Calculated properties

formula & space group & system & theory & remark & result & measured \\
\hline
Al1 Ga2 Sb3 & Pmm2, #25 & tin replacing gallium (site 2 of 3), 1 in every 8 substituted & HSE & doubtful & ΔE$_{sub}$ 1.30 eV & - \\
Co6 Hf1 Si6 Zr2 & Fmmm, #69 & - & r²SCAN-L & doubtful: it includes the strain energy of another functional's geometry & heat of formation -0.71 eV/atom & - \\
Pb2 Se1 Te1 & Pmmn, #59 & neutral lead-on-tellurium antisite, 32 atoms per supercell & HSE & doubtful & total spin magnetic moment of the cell 2 μB; maximum local spin moment 0.382 μB & - \\
(110) Au1 Ca1 Pt1 Sr1 surface & F$\bar{4}$3m, #216 & d$_{slab}$ = 5.1 Å & r²SCAN & - & surface energy γ 0.57 J/m^2 & - \\
Ga1 Ti3 Zn2 & P4/mmm, #123 & - & HSE & doubtful: it includes the strain energy of another functional's geometry & heat of formation -0.28 eV/atom & - \\
Ag3 Ru1 Sc4 & P4/mmm, #123 & neutral scandium vacancy (13-fold site), relative to the pure elements, supercell of 32 atoms & HSE & doubtful: it includes the strain energy of another functional's geometry & energy of formation 3.64 eV & - \\
Al4 Co2 Ni1 Ru1 & C2, #5 & iridium replacing ruthenium, 1 in every 4 substituted & PBEsol+DMFT & - & largest screened d-shell local moment in the paramagnetic phase 0.236 μB; largest instantaneous d-shell moment m$_{inst}$ 1.340 μB & - \\
Cd1 Cs2 S2 & Ibam, #72 & - & HSE & - & calculated widest band gap in the vicinity of the Fermi level 3.267 eV; calculated HOMO-LUMO gap 3.267 eV & - \\
orthorhombic calcium fluoride & - & barium replacing calcium, 1 in every 8 substituted & WC & doubtful: it includes the strain energy of another functional's geometry & ΔE$_{sub}$ 0.78 eV & - \\
Ca3Mg2Al & P4/mmm & (110) surface, 10.8 Å film & GGA-PBEsol & - & surface energy γ 0.69 J/m^2 & - \\
(11$\bar{2}$0) Cd2 Hg1 O3 surface & R$\bar{3}$m, #166 & d$_{slab}$ = 3.4 Å & r²SCAN+rVV10 & - & electron affinity (EA) 4.09 eV & - \\
Cd6 S1 Se2 Te3 & Cm, #8 & magnesium replacing cadmium (site 5 of 6), 1 in every 18 substituted & r²SCAN & - & ΔE$_{sub}$ -1.42 eV & - \\
Ag2 As1 Cu4 P1 S8 & Pm, #6 & - & HSE & - & mean atomic volume 19.3 Å³/atom & - \\
Al2 Hf2 Ni3 Pd1 & P3m1, #156 & neutral nickel-on-aluminum antisite (next to 6 Ni), relative to the pure elements, supercell of 32 atoms & r²SCAN & - & energy of formation 1.60 eV & - \\
As1 Sc2 & P4/nmm, #129 & - & MS-B86bl & - & mean atomic volume 20.3 Å³/atom & - \\
Ag3 Ba1 In4 & P4/mmm, #123 & - & optPBE-vdW & - & DOS near E$_F$ (about ±0.4 eV) 0.464 states/eV per atom & - \\
WAl5 & P6322 & La substituting for W, 1 in 8 & r²SCAN & - & lattice parameter a 4.922 angstrom; cell parameter along the c axis 8.973 angstrom; mean dopant-site bond length (CN = 12) 2.955 angstrom; lattice volume change on a per-atom basis 3.828 % & - \\
Al1 Ga2 P1 Sb2 & Cm, #8 & arsenic replacing antimony, 1 in every 10 substituted & r²SCAN & - & calculated widest band gap in the vicinity of the Fermi level 1.023 eV; calculated HOMO-LUMO gap 1.023 eV & - \\
B-V2O5 & C2/c & Co substituting for V, 1 in 8 & r²SCAN & - & total spin magnetic moment of the cell 2 μB; maximum local spin moment 0.910 μB & - \\
Ag1 Cl5 K4 & I4, #79 & - & PBEsol+D3 & doubtful & hole conductivity effective mass (directional harmonic mean) 2.181 m₀ & - \\
Rb6HgS4 & P63mc & N substituting for S (8-fold site), 1 in 16 & DD-RSH-CAM & - & calculated widest band gap in the vicinity of the Fermi level 3.031 eV; calculated HOMO-LUMO gap 3.031 eV; total spin magnetic moment of the cell 1 μB; maximum local spin moment 0.678 μB & - \\
SnGePb3Si3 & Cm & - & PET-OMAD-S (machine-learned potential) & doubtful: the cell and its end members may not have kept one structure & mixing energy relative to SnGeSi$_6$ and SnGePb$_6$ in the P$\bar{4}$2m structure 160.2 meV/atom & - \\
(110) post-perovskite NaCoF$_3$ surface & - & d$_{slab}$ = 11.4 Å & GGA-PBEsol & doubtful: the cell isn't fully relaxed & workfunction 4.44 eV & - \\
Mo1 Ta2 W1 & F$\bar{4}$3m, #216 & silver replacing molybdenum, 1 in every 8 substituted & r²SCAN & - & lattice parameter a 6.447 angstrom; mean dopant-site bond length (CN = 8) 2.828 angstrom; lattice volume change on a per-atom basis 0.399 % & - \\
C4 Nb1 Ta1 Ti2 & P4mm, #99 & hafnium replacing titanium (site 1 of 2), 1 in every 8 substituted & r²SCAN+SOC & - & DOS near E$_F$ (about ±0.4 eV) 0.265 states/eV per atom & - \\
(11$\bar{2}$0) Al2 As1 In3 N4 surface & R3m, #160 & d$_{slab}$ = 7.0 Å & HSE & - & electron affinity (EA) 4.32 eV & - \\
Cd4 Se5 Zn1 & I$\bar{4}$, #82 & - & Stillinger-Weber (force field) & - & bulk modulus B 56 GPa & - \\
TaV5N10 & Cm & - & r²SCAN & - & mean atomic volume 11.0 Å³/atom & - \\
In1 La1 O4 Rb2 & P2/m, #10 & - & GGA-PBEsol & - & mean atomic volume 17.3 Å³/atom & - \\
Ca1 Hg1 P2 Sr1 & Cmc2$_1$, #36 & - & vdW-DF3-opt2 & doubtful: it includes the strain energy of another functional's geometry & heat of formation -0.92 eV/atom & - \\
Al & P4132 & (001) surface, 8.7 Å film & CHGNet 0.3.0 (machine-learned potential) & - & surface energy γ 0.50 J/m^2 & Al (Fm-3m): mean surface energy = 1.1 J/m² (300 K, approximate) \\
gupeiite (triiron silicide) & - & gold replacing iron (next to 8 Fe), 1 in every 24 substituted & r²SCAN+rVV10 & - & DOS near E$_F$ (about ±0.4 eV) 0.729 states/eV per atom; electron spin polarization in an energy window around E$_F$ -43.72 %; total spin magnetic moment of the cell 50.75 μB; maximum local spin moment 2.690 μB & - \\